| formula | symmetry | case | functional | remark | result |
|---|---|---|---|---|---|
| amorphous In-Ga-Zn oxide (In:Ga:Zn = 4:2:3) | - | Ga atom (bonded to 5 O; 3.82 Å from the defect) at an O vacancy holding two H (charge +2; as one H on metal and a hydroxyl; the missing O was bonded to 3 In and 1 Zn; nearest metals In at 2.0 Å, Zn at 2.1 Å, In at 2.3 Å, In at 2.7 Å and Ga at 3.1 Å) | DFT-r2SCAN | not checked against measurements; a learned potential made the glass; without the cell's charged background, about 0.2 eV higher per unit of positive charge; with the core hole its sign may differ | Ga 1s BE shift (initial state only) vs. mean Ga BE of the defect-free film -0.09 eV; Ga 1s binding energy shift without final-state effects, relative to the same atom in the absence of the defect 0.10 eV |
| adlayer of dmap on Ni-terminated δ-Ni2Si(100) (axes b < a < c) | - | 1.05 nm² cell, dmap: 1-dimethylamino-2-propoxide | rev-vdW-DF2 | a forced packing, past saturation | Φ(θ = 4.8 nm⁻²) 3.71 eV; Bader net charge per adsorbed species (mean) at 4.8/nm² -0.66 e |
| amorphous phase of InGaZnO4 (3 K/ps quench) | - | O atom (bonded to 1 In and 2 Ga; 3.65 Å from the defect) at interstitial H (charge +1; as a hydroxyl; nearest metals In at 2.6 Å, Zn at 2.6 Å, In at 2.6 Å, Ga at 2.7 Å and Zn at 2.9 Å) | HSE06 on r2SCAN geometries | such values missed their lab check; a learned potential made the glass; includes a lasting rearrangement of the glass | NQCC C_Q for ¹⁷O 5.14 MHz |
| ring opening of adsorbed cyclo[CCHCHCHCH] to adsorbed CHCHCHCCH on Si-terminated NiSi2(111) | - | - | r2SCAN+rVV10//rev-vdW-DF2 | not checked against measurements | reaction energy E_rxn, non-interacting separate adsorbates 0.75 eV |
| P substituting for Si at the (011) twin boundary in C54 TiSi2 | - | 3.53 solute atoms per nm², with a the shortest axis and c the longest | PBEsol + Landauer transport | the same calculation in r2SCAN missed its lab check on pure metals' clean boundaries; the solute hardly binds there; the solute's site lies off the boundary plane; may not be converged | RA_doped − RA_clean 0.175 fΩ m²; area-specific resistance 0.958 fΩ m²; mean electron reflection probability 36.9 %; Landauer–Büttiker conductance per unit area 0.3855 ×10¹⁵ S/m² |
| o-hafnium oxide | Pca21 | interstitial P diffusion, path: the lowest for long-range travel along one line, charge -1 | DFT-HSE06 | a rival form or path lies close; not checked against measurements | ΔV_m (> 0 if the migration barrier rises under compression) -2.1 Å³; strain derivative of the migration barrier for biaxial strain in the (001) plane (tensile positive) 118 meV/%; strain sensitivity of the diffusion (migration) barrier, ∂E_m/∂ε, uniaxial stress along [100], tension positive 39 meV/% |
| the aqueous cleavage of the B-O bond of B(OH)2-OPO(OH)2 (a cluster model of borophosphosilicate glass) by F⁻ | - | 3 further explicit waters, etchant at 1 mol/L, associative path | DLPNO-CCSD(T)/CBS//B3LYP-D4 plus ωB97M-V/SMD solvation | this method missed its lab check | ΔG(separated reactants → reactant complex) at 25 °C -22.4 kJ mol⁻¹; ΔG‡(TS1) vs. separated reactants (B–F formation + H transfer, 25 °C) 7.0 kJ mol⁻¹; relative Gibbs energy of the intermediate adduct (25 °C, separated reactants taken as zero) -37.0 kJ mol⁻¹; Gibbs energy of the B–O cleavage transition state (TS2) at 25 °C measured from the reactants at infinite separation -4.4 kJ mol⁻¹; G_rel of the product complex (25 °C, reference: infinitely separated reactants) -41.9 kJ mol⁻¹ |
| gaseous HfPhCl2 | - | name: dichloro(phenyl)hafnium | ωB97M-V//ωB97X-D3(BJ) | not checked against measurements | ionization energy (adiabatic, cation rearranged) 6.63 eV |
| Ru(10-15): cyclo[C(CHCH2)CCHCHCH]* → cyclo[C(CHCH2)CCCHCH]* + H* | - | - | RPBE//rev-vdW-DF2 | not checked against measurements | reaction energy E_rxn, non-interacting separate adsorbates -0.18 eV |
| amorphous indium-zinc oxide (5:1 In:Zn) | - | O atom (bonded to 3 In and 1 Zn at 1.92 to 2.31 Å), defect-free, quenched sample 2 | HSE06 on r2SCAN geometries | such values missed their lab check; a learned potential made the glass | NQCC C_Q for ¹⁷O -2.58 MHz |
| gas-phase reaction GeCl2(NHMe2) → GeCl2 + HNMe2 | - | - | r2SCAN-D4//PBE0-D3(BJ) | not checked against measurements | bond dissociation energy at 298 K (as an enthalpy) 115.2 kJ mol⁻¹ |
| aqueous conversion of [Hf(C6H5O2)(OH)(H2O)5]²⁺ (dodecahedral, singlet, ligand bound by 1 phenolic O and 1 phenolic OH, protonated at coordinated phenolic O) to [Hf(C6H4O2)(H2O)5]²⁺ (capped trigonal prismatic, singlet, ligand bound by 2 phenolic O) | - | balanced by liquid water; ligand, in any protonation state: catecholate | PBE0-D3(BJ)/SMD//B3LYP-D4 with no outer waters | not checked against measurements | standard Gibbs energy change (ΔG°, 25 °C) -16.1 kJ mol⁻¹ |